At the detailed balance with unit sticking on rev-vdW-DF2 level, AlBrCl2 at Al-terminated ZrAl3(110) (D0₂₃ phase) (remark: this method missed its lab check on binding energies) shows a log10 k_des (s⁻¹) at 200 °C of -6.3, a log10 k_des (s⁻¹) at 300 °C of -2.2 and a log10 k_des (s⁻¹) at 400 °C of 0.6.
At the r2SCAN with a full core hole level, an O atom (neighbours Ga at 1.87 Å (which has 4 O), Ga at 1.91 Å (4 O), Zn at 2.02 Å (4 O)) in a-Ga-Zn-O (cation ratio Ga:Zn = 2:1) (undefected host, quenched structure no. 8, broadening width 1 eV, energies corrected to reproduce the experimental peak in ZnO) (remark: such values missed their lab check; a learned potential made the glass) shows an oxygen K-edge XAS onset (0.25 Mb cross-section threshold) of 532.35 eV, an O K-edge XAS centroid (528–548 eV) of 538.50 eV, an O K-edge NEXAFS peak position (1st of 2) of 534.0 eV and an energy position of oxygen K-edge XANES peak 2 of 2 of 541.5 eV.
According to rev-vdW-DF2, AlI3* dissociation to AlI2* and I* on the Al/Rh-terminated RhAl(110) surface at a preadsorbed Al coverage of 15.8 nm⁻² (A = 1.01 nm²) (remark: the surface itself rearranges) has an Al–I distance in the transition state, breaking bond of 3.39 Å, an absolute value of the transition-state imaginary frequency, frozen slab of 30 cm⁻¹, a net Bader charge of the adsorbate at the transition state of -1.16 e and a ZPE correction to the forward barrier of 0.00 eV.
At the HSE06 ΔSCF on r2SCAN+rVV10 geometries level, a C atom (bonded to 3 H, and to Al of the surface) of intact adsorbed InMe3 on AlN(0001) with 75% F coverage relative to the top-layer Al sites (1.00 nm⁻² coverage) (remark: not checked against measurements; the slab has an unscreened polarization field; partly dissociated, with a bond stretched by over 18%; at best metastable, as a reacted form is lower; a bond of the surface opens) shows a ΔE_B(C 1s) relative to gas-phase TMIn (C bound to 3 H and In) of 0.08 eV.
According to r2SCAN+rVV10, tetragonal (P4mm) KNbO3(001) sandwiched between SrO-terminated SrMoO3(001) electrodes under short-circuit conditions (17 cation planes thick, ending in NbO2, cubic perovskite SrMoO3 strained to fit the film, started as one domain, polarity named as it started, at the interface that the polarization points away from) (remark: not checked against measurements; the film split into two opposed domains, so its polarization and field are only means) has an areal number density of film Nb to electrode O contacts of 6.3 per nm², a min. contact length (film Nb to electrode O) of 2.08 Å, an average Nb(film)–O(electrode) bond length of 2.08 Å, an areal number density of film O to electrode Sr contacts of 25.4 per nm², a min. contact length (film O to electrode Sr) of 2.71 Å and an average O(film)–Sr(electrode) bond length of 2.71 Å.
At the r2SCAN meta-GGA level, an unsupported nanowire of diameter 0.43 nm with its axis along [001], made of PdSi (space group #62) (modeled as a periodic Pd3Si3 cell of 6 atoms) (remark: partly reconstructed from the ideal cut) shows a mean change in bond length after relaxation, relative to the as-cut structure of -4.2 % and a maximum internuclear distance across the wire of 4.4 Å.
At the binary-encounter-Bethe (BEB) theory on Hartree-Fock orbitals with an ωB97M-V threshold level, gaseous Hf(OEt)4 (name: tetraethoxohafnium) (remark: not checked against measurements) shows a total electron-impact ionization cross section at 10 eV of 0.169 Å², a total electron-impact ionization cross section at 12 eV of 0.876 Å² and a total electron-impact ionization cross section at 15 eV of 3.18 Å².
At the HSE06 hybrid DFT level, Ga replacing Mg in ordered Mg0.125Zn0.875Se (space group #216) (ordered alloy) shows a Ga–Se nearest-neighbour bond length for charge +1 of 2.42 Å and a gallium displacement from the lattice site in the +1 charge state of 0.01 Å.
At the r2SCAN meta-GGA level, a Zn atom (bonded to 4 O; 3.59 Å from the defect) at an O vacancy (charge +2; the missing O was bonded to 3 In and 1 Ga; nearest metals In at 2.2 Å, In at 2.3 Å, In at 2.5 Å, Ga at 2.6 Å and Ga at 3.1 Å) in amorphous In-Ga-Zn oxide (In:Ga:Zn = 2:1:3) (remark: not checked against measurements; a learned potential made the glass; without the cell's charged background, about 0.2 eV higher per unit of positive charge; with the core hole its sign may differ) shows an initial-state Zn 1s binding energy relative to the average for zinc in the defect-free film of -0.12 eV and an initial-state Zn 1s core-level shift (CLS) from the same atom's binding energy in the pristine structure of -0.03 eV.
According to r2SCAN+rVV10 on r2SCAN geometries, one impact of a neutral 5 eV F atom on monolayer of MoS2 (incident along the normal, aimed at a point 0.1 Å from the highest Mo atom, on a line that passes 1.77 Å from S at the top and 1.80 Å from S at the top, slab at 0 K, at the moment of the greatest force on the projectile) (remark: not checked against measurements; one trajectory, not a mean) has a potential energy with respect to the substrate at rest and the projectile at infinite separation of 2.88 eV.
According to DD-PBE0 on HSE06 geometries, Ga on Al's site next to Zn on Al's site in alpha-Al2O3 (space group R-3c) (charge +1, spin 1, about C1 symmetry, nucleus: O with 3 Al at 1.89 to 2.03 Å and 1 Zn at 2.23 Å, with the most spin) (remark: HSE06, which gave the structure, may spread the hole too far) has an isotropic part of the ¹⁷O hyperfine tensor of -22.2 MHz, an axial component of the ¹⁷O hyperfine tensor, (A∥ − A_iso)/2 of -53.8 MHz, a C_Q(¹⁷O) of -12.0 MHz and a ∫(ρ↑ − ρ↓) dV over the atom's Voronoi cell of 0.668 electrons.
At the HSE06 on r2SCAN geometries level, interstitial O at the As core of the 90° Shockley partial in BAs (space group F-43m) (Burgers vector 1/6⟨112⟩, line along ⟨110⟩, glide plane (111), core structure: glide set, with the double-period reconstruction, one defect per 13.5 Å of line) (remark: the same calculation in r2SCAN missed its lab check in Si; the clean core has a lower form, which was corrected for; the core shifts or is rebuilt, so it depends on the defects' spacing; includes the potential of a charged line, which depends on the cell) shows a dislocation binding energy for a Fermi level 0.13 eV above the valence band maximum, positive if attractive of 2.17 eV and a dislocation binding energy for a Fermi level 0.89 eV above the valence band maximum, positive if attractive of 2.29 eV.
According to PBEsol on HSE06 geometries, a vacancy–Ca defect pair (V_O–Ca_Zr) in monoclinic ZrO2 (space group #14) (charge +1, spin 1/2, on the O site with 3 Zr at a mean 2.09 Å, about C1 symmetry, nucleus: Ca with 6 O at 2.21 to 2.33 Å, part of the defect, 2.27 Å from the atom with the most spin) (remark: this charge is never the stable one; the isotropic part lacks core polarization) has an isotropic ⁴³Ca hyperfine coupling a of 2.01 MHz and an anisotropic ⁴³Ca hyperfine constant b (A∥ = a + 2b) of -0.48 MHz.
According to r2SCAN molecular dynamics, one impact of a neutral 25 eV Ar atom on hydroxylated monoclinic HfO2(-111), with 2.3 terminal OH, 2.3 bridging OH and 2.3 H2O per nm² (incident along the normal, on a line that passes 1.16 Å from H 0.2 Å above the top and 1.18 Å from O 0.3 Å below the top, slab at 0 K, depths below the host's highest atom, negative above it) (remark: one trajectory, not a mean) has an instantaneous depth of the bombarding particle 129.5 fs into the trajectory of -1.56 Å.
According to RPBE//r2SCAN+rVV10, the removal of one surface atom as SiI2(g) on initially bare Si(111), with adatoms and rest atoms (2×2), after adsorbing 3.9 I per nm² (1.53 nm² cell) (remark: not checked against measurements; a rebuilt layer, which a real surface needn't reach; an upper bound) has an E_removal (easiest site found, any ligands from the surface) of 3.76 eV.
According to r2SCAN molecular dynamics, the recoil ejection of Cl from the surface of 2×1-reconstructed Si0.5Ge0.5(100) with one H on each dimer atom, modified by H-to-Cl replacement at 4.9 per nm² (T = 0 K, cell area A = 1.22 nm², E_recoil = 3.997 eV, outward and ⊥ surface, outermost Cl bound to 1 surface Ge, single trajectory) has a ΔPE at 13.2 fs of 0.96 eV, a ΔPE at 26.4 fs of 1.89 eV, a ΔPE at 41.8 fs of 2.56 eV, a ΔPE at 63.8 fs of 3.06 eV and a ΔPE at 90.2 fs of 3.32 eV.
At the RPBE on r2SCAN geometries level, W replacing Hf in HfC (space group #225) (element-rich limits at μ_i = μ_i(pure element) or where a vacancy formation energy reaches zero, other compounds neglected) (remark: not checked against measurements) shows a solution energy of W under Hf-rich conditions, relative to bulk W of 0.99 eV and a solution energy of W under C-rich conditions, relative to bulk W of -0.13 eV.
According to optB86b-vdW on r2SCAN geometries, Ir migration by the vacancy mechanism in TaSi2 (space group P6222) (on Ta's site, paired with a vacancy of Ta) (remark: not checked against measurements) has a solute–vacancy binding energy (positive = attractive) of 0.37 eV.
At the optB88-vdW//rev-vdW-DF2 level, adsorbed Ni(CH2CHCH2)2 on NiSi(111) (mixed Ni/Si termination, 2.6 Si/nm² preadsorbed) (A = 1.16 nm²) (remark: the same calculation in rev-vdW-DF2 missed its lab check on clean surfaces) shows an E_ads (negative if bound) of -1.82 eV and a change in adsorbate binding energy from the clean surface (positive = weakened, negative = strengthened) of 1.43 eV.
According to r2SCAN meta-GGA, S on C's site next to interstitial N in 4H-SiC (space group P63mc) (4H polytype, charge -1, Cs symmetry, local vibrational mode: the only one) has a fraction of the mode's kinetic energy on a Si atom 1.75 Å from the defect's N atom (smaller fraction of 2 such atoms) of 0.03 and a polar angle θ of the displacement relative to c (defect N) of 90 deg.
According to HSE06 on r2SCAN geometries, one excess In atom in hydrogenated a-SiCN at 21 at.% H (q = +3 e, Fermi level in mid-gap, arithmetic mean over the global-minimum sites of the cells) (remark: not checked against measurements; the glass is a bond-switching model; the guest binds to a flaw of the glass in some cells; the glass settled further in some cells) has a solution energy relative to a free In atom of 1.43 eV.
According to harmonic transition-state theory on rev-vdW-DF2, the reaction cyclo[CH2CHCHCHCHCH]* → C6H6* + H* on Mo/Si-terminated tetragonal MoSi2(110) (remark: this method missed its lab check on barriers) has a log10 of the forward rate constant in s⁻¹ at 200 °C of 7.0, a log10 of the forward rate constant in s⁻¹ at 300 °C of 8.4, a log10 of the forward rate constant in s⁻¹ at 400 °C of 9.5 and a 300 °C reverse rate constant per site at unit coverages, log10(k/s⁻¹) of 5.9.
According to rev-vdW-DF2, P absorbed interstitially beneath the Si/Ti mixed-terminated (131) surface of C54-type TiSi2 (axes a < b < c, 1.4 P atoms/nm², most stable site 2.15–4.3 Å below the surface) (remark: metastable, as a structure with a displaced host atom lies over 1 eV lower) has a largest shift in a host atom's position of 1.09 Å and a lattice distortion energy of the host of 2.98 eV.
According to DD-PBE0 on HSE06 geometries, Cu replacing Ge in rutile GeO2 (charge -2, spin 1/2, about C2h symmetry, nucleus: Ge with 6 O at 1.80 to 1.93 Å, 2.83 Å from the atom with the most spin, mean of 2 alike) has a germanium-73 quadrupole coupling constant (QCC) of -30.3 MHz and a ∫(ρ↑ − ρ↓) dV over the atom's Voronoi cell of 0.000 electrons.
According to HSE06 ΔSCF on r2SCAN+rVV10 geometries, a surface Ga atom (bonded to 5 O, and to O of the adsorbate; 1.8 Å below the adsorbate-free surface's top heavy atom) beside the adsorbed product of the step O-GaMe2* + H2O → O-GaMe(OH)* + CH4 (earlier: GaMe3 binds at O-H and loses Me as CH4) on hydroxyl-terminated beta-Ga2O3 (010) surface carrying 5.8 OH/nm² at terminal sites and 5.8 OH/nm² at bridging sites (0.73 nm⁻² coverage) (remark: its lab check passed, but had no case like this; the product may have lower forms) has a Ga 2p3/2 binding energy shift relative to the substrate peak of -0.20 eV.
At the PBEsol ΔSCF on r2SCAN+rVV10 geometries level, an O atom (bonded to Mo) of intact adsorbed MoO2Cl2 on unpassivated diamond (100) 2×1 with symmetric dimers (0.99 nm⁻² coverage) (remark: not checked against measurements; partly dissociated, with a bond stretched by over 18%; less sure, as electrons probably drifted into a level that the hole pulls down) shows an O 1s binding energy minus that of O bonded to Mo in gaseous MoO2Cl2 of -1.85 eV.
According to r2SCAN+rVV10 with PBEsol's Born charges and ε∞, a Ruddlesden-Popper Sr4Ti3O10 supercell (2 f.u.) containing 1 La on the Sr sublattice and 1 Sc on the Ti sublattice (lowest-energy configuration located, stress-free, space-group symmetry P1, ideal Ruddlesden-Popper axes with a ≤ b, clamped single domain at 0 K) (remark: this method missed its lab check; the Ruddlesden-Popper cell can't hold tilts that may lower it; the cell is polar, so this may be a frozen ferroelectric's response) has a lowest principal static k-value of 30.2, an intermediate principal component of the diagonalized static dielectric tensor of 105 and a largest principal static dielectric constant of 136.
According to PBEsol (partly with r2SCAN force constants) + T-matrix, Se replacing N in β-Si3N4 (N position 2c on the triad axis, defect with net charge -1) (remark: not checked against measurements; the defect's scattering is probably a little low; a charged defect's resonance can depend on the cell's size; this method makes the pure crystal's conductivity far too high) has a f_res,min from the phonon scattering phase shifts, sharp or broad resonance of 4.0 THz.
At the r2SCAN meta-GGA level, an O atom (bonded to 1 Ga and 3 Zn at 1.85 to 2.04 Å) in a-Ga-Zn-O (cation ratio Ga:Zn = 1:5) (quenched structure 5, no defects) (remark: such values missed their lab check; a learned potential made the glass) shows a ¹⁷O quadrupole coupling constant (C_Q) of -2.37 MHz and an asymmetry parameter η of the electric field gradient tensor of 0.66.
According to r2SCAN meta-GGA, F on O's site in amorphous In-Ga-Zn oxide (In:Ga:Zn = 1:3:2) (at an O site originally bonded to Ga at 1.85 Å, In at 2.09 Å, In at 2.09 Å) (remark: a learned potential made the glass; not checked against measurements; one site in one model) has a Fermi level, counted upwards from the conduction band minimum, at which the ion takes two electrons and parts into a neutral O vacancy and a distant ion (charge +1) of 0.48 eV.
At the GGA-PBEsol level, the band of the skeletal bend at Si bonded to four O (mixed with the skeletal bend at O bonded to C and Si; rock of CH3 bonded to C; the higher in wavenumber of 2 such; one mode per cell) at the reacting site after the step O-H* + Si(OEt)4 → O-Si(OEt)3* + EtOH on OH-terminated amorphous InGaZnO4 (6.9 OH nm⁻²) (simulation cell of 1.2 nm²) (remark: not checked against measurements; one small patch, and a learned potential made the glass; the product may have lower forms) shows an infrared intensity per cell for polarization perpendicular to the surface of 0.2 km/mol.
According to r2SCAN meta-GGA, an O atom (bonded to 3 In at 2.08 to 2.26 Å) in amorphous InGaZnO_x (In/Ga/Zn molar ratio 3/1/1) (quenched structure 5, no defects) (remark: such values missed their lab check; a learned potential made the glass) has a ¹⁷O quadrupole coupling constant (C_Q) of -4.01 MHz and an asymmetry parameter η of the electric field gradient tensor of 0.79.